First-principles data

Hf4CrCN4 in I4mm / SevenNet-l3i5 (machine-learned potential) / elastic constant C44: 94.59 GPa / Poisson's ratio (Hill average): 0.306 / longitudinal speed of sound in a polycrystal: 5.874 km/s / transverse speed of sound in a polycrystal: 3.107 km/s / elastic Debye temperature: 456.8 K
Ca2HfBiO6 in R3 / MACE-MPA-0 (machine-learned potential) / elastic constant C44: 61.55 GPa / Poisson's ratio (Hill average): 0.295 / longitudinal speed of sound in a polycrystal: 5.557 km/s / transverse speed of sound in a polycrystal: 2.997 km/s / elastic Debye temperature: 409.3 K
Al8PAs5Sb2 in R3m / PET-OMat-S (machine-learned potential) / elastic constant C44: 32.54 GPa / Poisson's ratio (Hill average): 0.257 / Vickers hardness (empirical estimate): 5.523 GPa / longitudinal speed of sound in a polycrystal: 5.553 km/s / transverse speed of sound in a polycrystal: 3.176 km/s / elastic Debye temperature: 360.5 K
NdGa2Sb in P4/mmm / SevenNet-l3i5 (machine-learned potential) / elastic constant C44: 20.48 GPa / Poisson's ratio (Hill average): 0.360 / longitudinal speed of sound in a polycrystal: 3.285 km/s / transverse speed of sound in a polycrystal: 1.536 km/s / elastic Debye temperature: 178.9 K
B2 InY in Pm-3m / rev-vdW-DF2 / elastic constant C44: 46.16 GPa / Poisson's ratio (Hill average): 0.340
Ta5Pd in P4/mmm / EAM (force field) / elastic constant C44: 82.81 GPa / Poisson's ratio (Hill average): 0.353 / longitudinal speed of sound in a polycrystal: 4.165 km/s / transverse speed of sound in a polycrystal: 1.984 km/s / elastic Debye temperature: 254.0 K
USi3 in Pm-3m / rVV10 / elastic constant C44: 109.7 GPa / Poisson's ratio (Hill average): 0.195 / longitudinal speed of sound in a polycrystal: 5.563 km/s / transverse speed of sound in a polycrystal: 3.426 km/s / elastic Debye temperature: 440.8 K
Ta3Ir3Cu4 in P3m1 / MACE-MPA-0 (machine-learned potential) / elastic constant C44: 39.89 GPa / Poisson's ratio (Hill average): 0.365 / longitudinal speed of sound in a polycrystal: 4.045 km/s / transverse speed of sound in a polycrystal: 1.863 km/s / elastic Debye temperature: 255.3 K